First-principles data

According to rev-vdW-DF2, the band of the scissor of CH2 bonded to C and N (mixed with the scissor of CH2 bonded to two C; 3 modes per cell) at the reacting site after the step O-H* + SiMe3(NC4H8) → O-SiMe2(NC4H8)* + CH4 on α-cristobalite SiO$_{2}$(101) slab bearing 4.9 single silanols (≡Si-OH) per square nanometer of surface (cell area 1.6 nm²) (remark: such values missed their lab check in r2SCAN+rVV10; the product may have lower forms) has an ω$_{harm}$ (intensity-weighted mean) of 1448 cm-1.